Computed values

rev-vdW-DF2 predicts that the reaction Ru(cymene)(chd)* → Ru(cyclo[C(CH(CH3)2)CHCHC(CH2)CHCH])(chd)* + H* on Ru(0001) precovered with 7.5 O per nm² (1.59 nm² cell, chd: 1,3-cyclohexadiene, cymene: p-cymene) (remark: this method missed its lab check on clean surfaces' barriers; includes a transfer of charge that depends on the cell, and is probably overstated) has an Ea from the adsorbed reactant of 0.61 eV.

r2SCAN+rVV10//rev-vdW-DF2 predicts that the sublimation Y2(OtBu)2(C5H5)4(s) → Y2(OtBu)2(C5H5)4(g) (molecular crystal, space group P21/c, 2 formula units per primitive cell, hypothetical packing copied from the Er analogue) (remark: the same calculation in rev-vdW-DF2 missed its lab check on differences between like compounds) has a static-lattice sublimation energy of 177.4 kJ mol⁻¹ and an enthalpy of sublimation at 298 K of 173.3 kJ mol⁻¹.

harmonic transition-state theory on optB88-vdW//rev-vdW-DF2 gives transfer of CH3 from the Al(Me-amd)(CH3) adsorbate onto the Cu(111) surface, leaving Al(Me-amd)* (Me-amd: N,N'-dimethylacetamidinate) (remark: the same calculation in rev-vdW-DF2 missed its lab check on barriers) a 200 °C forward rate constant, log10(k/s⁻¹) of 2.5, a 300 °C forward rate constant, log10(k/s⁻¹) of 4.3, a 400 °C forward rate constant, log10(k/s⁻¹) of 5.6 and a log10 of the site-normalized backward rate constant in s⁻¹ at unit coverages, 300 °C of 11.2.

r2SCAN+rVV10 gives a loss peak (mostly the O-H stretch of weakly hydrogen-bonded OH bonded to Si; the lower in wavenumber of 2 such) in the infrared difference spectrum (after less before, reacting groups only, field normal to the surface, 20 cm-1 line width) of the step O-H* + Mo(NtBu)2(NMe2)2 → O-Mo(NtBu)2(NMe2)* + HNMe2 on α-cristobalite SiO2(101) surface with 4.9 single silanol groups per nm² (1.6 nm² cell) (remark: not checked against measurements; the product may have lower forms) a loss of infrared intensity per cell, expressed as that of a single line of equal height of 36 km/mol.

PBEsol ΔSCF on r2SCAN+rVV10 geometries gives an N atom (bonded to N) of intact adsorbed N2O on ZrO2(-111) (monoclinic, clean surface) (coverage 0.75 per nm²) (remark: not checked against measurements; less sure, as electrons probably drifted into a level that the hole pulls down) a N 1s core-level shift with respect to N bound to another N in gaseous N2O of -1.27 eV.

PBEsol on r2SCAN geometries gives Cu diffusion by exchange with a vacancy in orthorhombic iridium monosilicide (space group Pnma) (on Si's site, paired with a vacancy of Si, axes b < a < c) (remark: not checked against measurements) a binding energy of the solute–vacancy pair (positive values mean binding) of 0.13 eV.

hybrid DFT (HSE06) predicts that As on Si's site next to F on C's site in 4H-SiC (space group P63mc) (4H polytype, charge +1, spin 1/2, on the hexagonal site of Si and the quasi-cubic site of C, about C1 symmetry, nucleus: C with 3 Si at 1.87 to 1.89 Å and 1 As at 2.00 Å, 4.96 Å from the atom with the most spin) has an isotropic ¹³C hyperfine coupling constant of 40.3 MHz, an anisotropic ¹³C HFC A_aniso (A∥ = A_iso + 2A_aniso) of 4.42 MHz, a spin-up minus spin-down electron count in the atom's Voronoi cell of 0.051 electrons, an integrated s spin density inside the atomic PAW sphere of 0.006 electrons and a p-projected spin magnetization within the atom's PAW sphere of 0.025 electrons.

PBEsol ΔSCF on r2SCAN geometries predicts that a Mg_Al-C_O pair in α-alumina (space group R-3c) (charge +1, atom: C with 2 O at 1.55 to 1.59 Å, 2 Al at 2.02 to 2.06 Å and 1 Mg at 2.13 Å, part of the defect) (remark: such values missed their lab check; less sure, as charge may have moved towards the hole) has a C 1s XPS chemical shift vs. C on the Al site (q = +1) of -5.19 eV.

DFT (r2SCAN) gives an O atom (of a hydroxyl; neighbours Zn at 2.02 Å (which has 4 O), In at 2.18 Å (6 O), In at 2.37 Å (6 O); H at 0.992 Å; 0.99 Å from the defect) at interstitial H (charge +1; as a hydroxyl; nearest metals Zn at 2.4 Å, In at 2.6 Å, In at 2.7 Å, In at 3.0 Å and In at 3.1 Å) in amorphous InZnO_x (In/Zn = 5/1) (remark: such values missed their lab check; a learned potential made the glass) a ¹⁷O quadrupolar coupling constant C_Q of -4.64 MHz and a ηQ of 0.57.

DFT (r2SCAN) gives an In atom (bonded to 6 O; 2.83 Å from the defect) at interstitial H (charge -1; as a hydroxyl; nearest metals Zn at 2.6 Å, In at 2.7 Å, Ga at 2.8 Å, Zn at 2.8 Å and In at 2.8 Å) in amorphous In-Ga-Zn-O (In:Ga:Zn = 5:1:6) (remark: not checked against measurements; a learned potential made the glass; it may ionize in a larger cell; metals trap two of the electrons, and in HSE06 such forms are almost never as stable as charge +1; without the cell's charged background, about 0.2 eV higher per unit of positive charge; with the core hole its sign may differ) an initial-state In 1s core-level binding energy shift relative to the In average in the defect-free film of 0.13 eV and an initial-state In 1s core-level binding energy shift relative to the same atom in the defect-free structure of 0.15 eV.

PBEsol ΔSCF on r2SCAN+rVV10 geometries predicts that a C atom (bonded to 2 H, N and C) of intact adsorbed EtNH2 on clean RuAl(110) surface (coverage 1.00 per nm²) (remark: its lab check passed, but had no case like this) has a BE(C 1s) relative to the Fermi edge with single-line experimental calibration of 286.23 eV.

r2SCAN+rVV10 predicts that TiO2:Bi,H (rutile, 1 Bi_Ti + 1 H_i in 16 f.u.) (lowest arrangement found, stress-free, space group P1) (remark: not checked against measurements; the rutile cell can't hold a distortion that may lower it) has a proportion of the valence band edge derived from oxygen states of 0.59, a proportion of the valence band edge derived from bismuth states of 0.25, a proportion of the valence band edge derived from titanium states of 0.16, a CBM Ti fraction of 0.95 and a CBM O fraction of 0.05.